the Si vacancy on Ni-terminated δ-Ni2Si(100), ideal cut, lowest-energy termination
functional: r2SCAN
remark: not checked against measurements; its lowest form is Ni vacancy plus Ni on Si's site; a lower path may exist; uses lower magnetic states in which it wasn't relaxed
hop-rate prefactor across [010] (Vineyard, harmonic approximation): 420 THz
TS imaginary frequency, magnitude, across [010]: 3.2 THz

aluminum adatom on the aluminum-terminated (101) face of D0_22-type Al₃V, ideal cut, lowest-energy termination
functional: r2SCAN
remark: not checked against measurements; uses lower magnetic states in which it wasn't relaxed; this ideal face wouldn't be stable in equilibrium
jump attempt frequency along [010] in Vineyard's harmonic transition state theory: 20 THz
size of the imaginary frequency along the reaction coordinate at the transition state, migration along [010]: 2.4 THz

single Si vacancy at the mixed Ni/Si-terminated NiSi(010) surface (MnP type), ideal cut
functional: r2SCAN
remark: not checked against measurements; its lowest form is 2 × Si vacancy plus Si on Ni's site plus Ni adatom; a lower form of the defect may exist; this ideal face wouldn't be stable in equilibrium
jump attempt frequency along [100] in Vineyard's harmonic transition state theory: 100 THz
size of the imaginary frequency along the reaction coordinate at the transition state, migration along [100]: 2.6 THz

Pd atom adsorbed on the Pd termination of Fe₂P-type Pd₂Si(112̄0), ideal cut, lowest-energy termination
functional: r2SCAN
remark: not checked against measurements; the vibrations may not be converged with the k-points; this ideal face wouldn't be stable in equilibrium; the crystal distorts easily, so it may depend on the cell; may be far off, as the crystal is nearly unstable; an unusually small prefactor, for which the harmonic approximation is untested
jump attempt frequency along [001] in Vineyard's harmonic transition state theory: 0.011 THz

aluminum adatom on the aluminum-terminated (110) face of D0_22-type Al₃Nb, ideal cut, lowest-energy termination
functional: r2SCAN
remark: not checked against measurements
jump attempt frequency along [1̄10] in Vineyard's harmonic transition state theory: 25 THz
size of the imaginary frequency along the reaction coordinate at the transition state, migration along [1̄10]: 3.1 THz

the Ru adatom on hcp Ru(10-11), ideal cut, lowest-energy termination
functional: r2SCAN
remark: not checked against measurements; uses lower magnetic states in which it wasn't relaxed
hop-rate prefactor across [010] (Vineyard, harmonic approximation): 2.2 THz
TS imaginary frequency, magnitude, across [010]: 1.9 THz

the Co adatom on Si-terminated fluorite CoSi2(111), ideal cut, lowest-energy termination
functional: r2SCAN
remark: not checked against measurements; the vibrations may not be converged with the k-points; a lower form of the defect may exist; the vibrations' electronic state is unsure; this ideal face wouldn't be stable in equilibrium
Vineyard effective frequency: 1.4 THz

Si vacancy on Ni/Si-terminated fluorite NiSi2(331), ideal cut, lowest-energy termination
functional: r2SCAN
remark: not checked against measurements; this ideal face wouldn't be stable in equilibrium
jump attempt frequency along [1̄10] in Vineyard's harmonic transition state theory: 32 THz
size of the imaginary frequency along the reaction coordinate at the transition state, migration along [1̄10]: 2.4 THz

single La adatom on the Si-terminated surface of the ThSi₂-type LaSi₂(101) slab, ideal cut
functional: r2SCAN
remark: not checked against measurements; its lowest form is Si vacancy plus Si adatom plus La adatom; a lower path may exist; a lower form of the defect may exist; another, rearranged cut of this plane is lower; this ideal face wouldn't be stable in equilibrium
jump attempt frequency along [010] in Vineyard's harmonic transition state theory: 15 THz
size of the imaginary frequency along the reaction coordinate at the transition state, migration along [010]: 1.5 THz

adatom of scandium on the Sc–Si-terminated (010) facet of ScSi in the CrB structure, ideal cut, lowest-energy termination
functional: r2SCAN
remark: not checked against measurements; uses lower magnetic states in which it wasn't relaxed
hop-rate prefactor across [001] (Vineyard, harmonic approximation): 4.3 THz
TS imaginary frequency, magnitude, across [001]: 2.3 THz

the Y adatom on Y-terminated CrB-type YSi(010), ideal cut, lowest-energy termination
functional: r2SCAN
remark: not checked against measurements; uses lower magnetic states in which it wasn't relaxed; this ideal face wouldn't be stable in equilibrium
jump attempt frequency along [001] in Vineyard's harmonic transition state theory: 4.2 THz
size of the imaginary frequency along the reaction coordinate at the transition state, migration along [001]: 0.9 THz

adatom of zirconium on the L12 Al₃Zr(111) surface terminated by both aluminum and zirconium, ideal cut
functional: r2SCAN
remark: not checked against measurements; its lowest form is Zr on Al's site plus Al adatom; uses lower magnetic states in which it wasn't relaxed
Vineyard effective frequency: 13 THz
modulus of the imaginary vibrational frequency at the saddle point: 0.5 THz